DFT results

formula & space group & method & remark & mixing energy relative to PbGeCl$_6$ and PbSiCl$_6$ in the P312 structure [meV per atom] \\
\hline
Pb$_3$Si$_2$GeCl$_{18}$ & R32 & PBE+D3(BJ) & doubtful: the cell and its end members may not have kept one structure & -0.016 \\